formula & symmetry & lab value & method & electronic dielectric permittivity εel (r2SCAN meta-GGA) \\
\hline
Bi2TeO6 & Cmce & - & r2SCAN meta-GGA & 5.42 \\
Zn2SiS4 & I-4 & - & r2SCAN meta-GGA & 5.41 \\
PdSe2O5 & C2/c & - & r2SCAN meta-GGA & 4.27 \\
hafnium oxide & Pbcn & HfO2 (phase not stated): electronic permittivity = 4 (refractive index squared) & r2SCAN meta-GGA & 4.38 \\
Zn(IO3)2·2H2O & P-1 & - & r2SCAN meta-GGA & 3.52 \\
Na2Mg3Br8 & R-3m & - & r2SCAN meta-GGA & 2.91 \\
Ag2SnSeS2 & Cmc2_1 & - & r2SCAN meta-GGA & 8.67 \\
potassium tetratitanate & C2/m & - & r2SCAN meta-GGA & 4.11 \\
Ba4Sn3O10 & Cmce & - & r2SCAN meta-GGA & 3.77 \\
AgCd2AlS4 & I-42m & - & r2SCAN meta-GGA & 5.34 \\
LiSb3O8 & P2_1/c & - & r2SCAN meta-GGA & 3.97 \\
langasite-type STGS & - & - & r2SCAN meta-GGA & 3.23 \\
Ag5SbS4 & Cmc21 & - & r2SCAN meta-GGA & 8.71 \\
delafossite copper indium oxide & R-3m & - & r2SCAN meta-GGA & 4.99 \\
Ba2HfO4 & Pbam & - & r2SCAN meta-GGA & 4.05 \\
AgHg2AlSe4 & I-42m & - & r2SCAN meta-GGA & 9.06 \\
CaIn2P2 & P63/mmc & - & r2SCAN meta-GGA & 10.11 \\
C6H4B2N2SeCl6 & C2/c & - & r2SCAN meta-GGA & 3.23 \\
stannite copper zinc silicon selenide & - & - & r2SCAN meta-GGA & 8.38 \\
BiCdO3 & R3 & - & r2SCAN meta-GGA & 6.07 \\
sodium yttrium pyrophosphate & P2_1 & - & r2SCAN meta-GGA & 2.51 \\
chalcopyrite lithium indium telluride & I-42d & - & r2SCAN meta-GGA & 6.43 \\
CuAu-ordered GaAlAs2 & P-4m2 & - & r2SCAN meta-GGA & 9.73 \\
arsenic trioxide & P2_1 & - & r2SCAN meta-GGA & 3.65 \\